First-principles data

Q: What does PET-OMAD-S (machine-learned potential) give for C1 Pb2 Si1 (space group P4̄m2, no. 115)?
A: The compression modulus is 62 GPa.

Task: estimate the SevenNet-l3i5 (machine-learned potential) result for AgCu3Ni2Al2 (space group Pmm2).
Answer: compression modulus 132 GPa